Au3InGaSn in P21/m, neutral Sn-on-Ga antisite, 24-atom cell
functional: hybrid DFT (HSE06)
DOS near E$_{F}$ (about ±0.4 eV): 0.296 states/eV per atom

Mo$_{3}$RuFe$_{8}$ in P3m1, V$_{Mo}^{×}$ center (next to 12 Fe, 1 Mo and 3 Ru), 36-site supercell
functional: DFT (r2SCAN)
DOS near E$_{F}$ (about ±0.4 eV): 0.838 states/eV per atom
DOS spin polarization near E$_{F}$: -11.63 %
M$_{tot}$ per cell: 65.01 μ_B
maximum local spin moment: 2.813 μ_B

Mg$_{2}$Ti$_{3}$AlS$_{8}$ in R$\bar{3}$m, Al$_{Ti}^{×}$ center, 28-site supercell
functional: DFT (r2SCAN)
DOS near E$_{F}$ (about ±0.4 eV): 0.298 states/eV per atom
DOS spin polarization near E$_{F}$: 96.23 %
M$_{tot}$ per cell: 5 μ_B
maximum local spin moment: 0.867 μ_B

YZrAs in P4/nmm, Bi$_{As}$ center, site fraction 1/8
functional: HISS
DOS near E$_{F}$ (about ±0.4 eV): 0.579 states/eV per atom

A15 Nb3Sn in Pm-3n, Au substituting for Nb, 1 in 24
functional: r2SCAN-L
DOS near E$_{F}$ (about ±0.4 eV): 0.943 states/eV per atom

Sc$_{2}$ZnAl in P4/mmm
functional: DFT (r2SCAN)
DOS near E$_{F}$ (about ±0.4 eV): 0.565 states/eV per atom

Fe$_{14}$ZnGe in Cmmm, V$_{Fe}^{×}$ center (site 1 of 6), 32-site supercell
functional: DFT (r2SCAN)
DOS near E$_{F}$ (about ±0.4 eV): 0.602 states/eV per atom
DOS spin polarization near E$_{F}$: -45.18 %
M$_{tot}$ per cell: 71.42 μ_B
maximum local spin moment: 2.951 μ_B

LaPd8In2 in P-1, Ni substituting for Pd (site 4 of 4), 1 in 24
functional: hybrid DFT (HSE06)
DOS near E$_{F}$ (about ±0.4 eV): 0.309 states/eV per atom

PdNF in P$\bar{1}$, O$_{F}$ center, site fraction 1/12
functional: DFT-PBEsol
DOS near E$_{F}$ (about ±0.4 eV): 0.308 states/eV per atom

Ge8Se5S3 in Cm
functional: rev-vdW-DF2
DOS near E$_{F}$ (about ±0.4 eV): 0.089 states/eV per atom
ΔE$_{mix}$ vs. P3m1 GeS and P3m1 GeSe: 4.961 meV/atom

Zr$_{4}$VC$_{2}$N$_{3}$ in Imm2, Vac$_{C}^{×}$ center (site 1 of 2), 30-site supercell
functional: DFT (LDA)
DOS near E$_{F}$ (about ±0.4 eV): 0.372 states/eV per atom

RuCo2Ni in P3m1, neutral Ru-on-Co antisite (next to 9 Co and 3 Ru), 36-atom cell
functional: DFT (r2SCAN)
DOS near E$_{F}$ (about ±0.4 eV): 1.034 states/eV per atom
DOS spin polarization near E$_{F}$: -28.42 %
M$_{tot}$ per cell: 37.19 μ_B
maximum local spin moment: 1.991 μ_B

Ti$_{3}$Nb$_{2}$Ru$_{6}$Al in Pmm2
functional: hybrid DFT (HSE06)
remark: doubtful: the average over energy may be far from the value at the Fermi level itself, and can even change the other way
DOS near E$_{F}$ (about ±0.4 eV): 0.252 states/eV per atom

Ce$_{2}$Ni$_{2}$Al$_{3}$Si$_{5}$ in Cm
functional: DFT-PBEsol
remark: doubtful: the average over energy may be far from the value at the Fermi level itself, and can even change the other way
DOS near E$_{F}$ (about ±0.4 eV): 0.932 states/eV per atom

La2Sb in P4/nmm, neutral Sb vacancy, 24-atom cell
functional: DFT-PBEsol
DOS near E$_{F}$ (about ±0.4 eV): 1.344 states/eV per atom

Ta2MoAlN2 in P4/nmm, neutral Al vacancy, 48-atom cell
functional: DFT (r2SCAN)
DOS near E$_{F}$ (about ±0.4 eV): 0.266 states/eV per atom